With r2SCAN meta-GGA, we obtain for cubic AuCsCl3 a magnetic moment per atom of 0.0 μB per atom.
Calculations on yttrium ruthenium silicide (YRuSi2) in P2_1/m with r2SCAN meta-GGA yield a magnetic moment per atom of 0.0 μB per atom.